DFT results

| compound | space group | system | functional | remark | result |
|---|---|---|---|---|---|
| Si | Fd$\bar{3}$m | compressed along the [111] axis, cell otherwise free to relax | r²SCAN | not checked against measurements | theoretical compressive strength at the first true-stress peak 31.3 GPa; engineering compressive strain at the ideal compressive strength 20 %; ratio of theoretical strength to Young's modulus (σ$_{th}$/E) 0.162 |
| Ta | Im$\bar{3}$m | compressed along the [110] axis, cell otherwise free to relax | RPBE | not checked against measurements | theoretical compressive strength at the first true-stress peak 12.4 GPa; engineering compressive strain at the ideal compressive strength 10.9 % |
| Al$_{2}$O$_{3}$ | R$\bar{3}$c | corundum crystal structure, unconfined compression parallel to [10$\bar{1}$0], other σ$_{ij}$ = 0 | r²SCAN | not checked against measurements; in r2SCAN an instability sets in before the peak; the crystal gives way abruptly | theoretical compressive strength at the first true-stress peak 198.9 GPa; engineering compressive strain at the ideal compressive strength 25.5 % |
| Rh | Fm$\bar{3}$m | compressed along the [100] axis, cell otherwise free to relax | PBEsol | not checked against measurements; in r2SCAN an instability sets in before the peak | theoretical compressive strength at the first true-stress peak 33.9 GPa; engineering compressive strain at the ideal compressive strength 12 % |
| W | Im$\bar{3}$m | compressed along the [110] axis, cell otherwise free to relax | RPBE | not checked against measurements | theoretical compressive strength at the first true-stress peak 35.5 GPa; engineering compressive strain at the ideal compressive strength 11.1 % |
| Si$_{2}$W | I4/mmm | C11b, compression ∥ [100], all other σ$_{ij}$ = 0 | PBEsol | not checked against measurements; in r2SCAN an instability sets in before the peak | theoretical compressive strength at the first true-stress peak 52.8 GPa; engineering compressive strain at the ideal compressive strength 13.6 % |
| MoSi2 | I4/mmm | C11b structure, in compression along [110], other stresses relaxed | r²SCAN | not checked against measurements; in r2SCAN an instability sets in before the peak | theoretical compressive strength at the first true-stress peak 94.7 GPa; engineering compressive strain at the ideal compressive strength 18 %; ratio of theoretical strength to Young's modulus (σ$_{th}$/E) 0.211 |